Task: estimate the GGA-PBEsol result for the (010) surface of HfTiN [Cmmm] (15.0 Å film).
Answer: DOS near EF (about ±0.2 eV) 0.744 states/eV per atom